According to DFT-PBE, TaNb2TiN4 (R3m) has a near-Fermi-level density of states (DOS, window half-width ≈ 0.2 eV) of 0.454 states/eV per atom.
At the LAK level, Na1 Sn2 (I4/mmm) shows a near-Fermi-level density of states (DOS, window half-width ≈ 0.2 eV) of 0.439 states/eV per atom and a mean Fermi velocity ⟨v_F⟩ of 8.928 10⁵ m/s.
According to PW91, O6 Pb1 Ru2 Sr1 (Imm2) has a near-Fermi-level density of states (DOS, window half-width ≈ 0.2 eV) of 0.493 states/eV per atom, a near-E_F spin polarization of -24.57 % and a largest local spin magnetic moment μ_spin of 1.165 μB.
According to DFT-r2SCAN, Cu3 In1 O2 (R3̄m) ((0001) biaxial strain, ε = +3.6%) has a near-Fermi-level density of states (DOS, window half-width ≈ 0.2 eV) of 0.032 states/eV per atom, a strain energy E_s of 5.711 meV atom⁻¹ and an average of the two in-plane principal stresses (tension taken as positive) of 1.612 GPa.
At the DFT (LDA) level, Hf3TiN4 (I4/mmm) shows a near-Fermi-level density of states (DOS, window half-width ≈ 0.2 eV) of 0.356 states/eV per atom.
According to optB88-vdW, Cs1 Se1 Te1 Ti1 (Pmm2) has a near-Fermi-level density of states (DOS, window half-width ≈ 0.2 eV) of 0.735 states/eV per atom, a mean Fermi velocity ⟨v_F⟩ of 1.267 10⁵ m/s, a near-E_F spin polarization of 95.20 % and a largest local spin magnetic moment μ_spin of 0.922 μB.
According to DFT-PBEsol, Al3 Co1 Ni1 Pt1 (P4mm) has a near-Fermi-level density of states (DOS, window half-width ≈ 0.2 eV) of 0.476 states/eV per atom.
According to DFT-PBE, Co1 Ni1 Se2 (P3̄m1) ((0001) biaxial strain, ε = +2%) has a near-Fermi-level density of states (DOS, window half-width ≈ 0.2 eV) of 0.829 states/eV per atom, a mean Fermi velocity ⟨v_F⟩ of 3.351 10⁵ m/s, a strain energy E_s of 6.895 meV atom⁻¹ and an average of the two in-plane principal stresses (tension taken as positive) of 3.723 GPa.
At the DFT-PBE level, Co1 Fe1 Mn1 Ni1 (P2/m) ((001) biaxial strain, ε = -0.75%) shows a near-Fermi-level density of states (DOS, window half-width ≈ 0.2 eV) of 1.528 states/eV per atom, a mean Fermi velocity ⟨v_F⟩ of 2.198 10⁵ m/s, a near-E_F spin polarization of 8.67 %, a largest local spin magnetic moment μ_spin of 2.048 μB, a strain energy E_s of -0.094 meV atom⁻¹ and an average of the two in-plane principal stresses (tension taken as positive) of -1.245 GPa.
According to LDA (VWN), A15 Mo3Al (Pm-3n) (-1.2% biaxial strain in the (001) plane) has a near-Fermi-level density of states (DOS, window half-width ≈ 0.2 eV) of 0.421 states/eV per atom.
According to DFT-r2SCAN, V2CSi (R-3m) (on the lattice of Ta2CSi) has a near-Fermi-level density of states (DOS, window half-width ≈ 0.2 eV) of 1.088 states/eV per atom and a mean Fermi velocity ⟨v_F⟩ of 2.817 10⁵ m/s.
According to rSCAN, WC-type niobium(III) nitride has a near-Fermi-level density of states (DOS, window half-width ≈ 0.2 eV) of 0.087 states/eV per atom.
According to DFT-PBE, Co1 Mo2 Ru1 Si2 (Pmmm) ((001) biaxial strain, ε = +2.4%) has a near-Fermi-level density of states (DOS, window half-width ≈ 0.2 eV) of 0.694 states/eV per atom, a strain energy E_s of 15.37 meV atom⁻¹ and an average of the two in-plane principal stresses (tension taken as positive) of 6.468 GPa.
At the PBE+D3(BJ) level, Cl2 Ge1 Sb2 Si1 (Pmm2) (constrained to the GeSiAs₂Cl₂ lattice) (remark: doubtful) shows a near-Fermi-level density of states (DOS, window half-width ≈ 0.2 eV) of 0.467 states/eV per atom.
According to DFT-PBE, PbGePBi (R3m) has a near-Fermi-level density of states (DOS, window half-width ≈ 0.2 eV) of 0.391 states/eV per atom and a mean Fermi velocity ⟨v_F⟩ of 6.841 10⁵ m/s.
At the DFT-PBE level, Ge3 Pd4 Si1 (I4mm) (-2.4% [100] uniaxial strain) shows a near-Fermi-level density of states (DOS, window half-width ≈ 0.2 eV) of 0.277 states/eV per atom, a strain energy E_s of 5.516 meV atom⁻¹ and an applied uniaxial stress (σ > 0 for tension) of -4.747 GPa.
According to DFT-r2SCAN, Ag3 In3 Sn2 (Pmm2) (at a pressure of 1 GPa) has a near-Fermi-level density of states (DOS, window half-width ≈ 0.2 eV) of 0.342 states/eV per atom.
At the DFT (LDA) level, B2 Be2 Ta1 V1 (P6̄m2) shows a near-Fermi-level density of states (DOS, window half-width ≈ 0.2 eV) of 0.132 states/eV per atom.
At the DFT-PBE level, Al1 C2 Mg1 Zr4 (P6̄m2) shows a near-Fermi-level density of states (DOS, window half-width ≈ 0.2 eV) of 0.619 states/eV per atom.
At the DFT-PBEsol level, Hg1 S5 Sn4 (I4/mmm) shows a near-Fermi-level density of states (DOS, window half-width ≈ 0.2 eV) of 0.229 states/eV per atom.
At the rSCAN level, Ge1 Si3 Ti4 (P2/m) shows a near-Fermi-level density of states (DOS, window half-width ≈ 0.2 eV) of 0.493 states/eV per atom.
According to DFT-PBEsol, Ge3 Ni2 Pd2 Si1 (Pm) (+3% [100] uniaxial strain) has a near-Fermi-level density of states (DOS, window half-width ≈ 0.2 eV) of 0.356 states/eV per atom and an applied uniaxial stress (σ > 0 for tension) of 2.484 GPa.
At the PBE+D3(BJ) level, La1 Te6 Y1 (Amm2) ((001) biaxial strain, ε = +0.5%) shows a near-Fermi-level density of states (DOS, window half-width ≈ 0.2 eV) of 0.265 states/eV per atom, a strain energy E_s of 0.758 meV atom⁻¹ and an average of the two in-plane principal stresses (tension taken as positive) of 0.714 GPa.
At the DFT-PBE level, ε-FeSi-type nickel monosilicide (+3.6% [111] uniaxial strain) shows a near-Fermi-level density of states (DOS, window half-width ≈ 0.2 eV) of 0.368 states/eV per atom.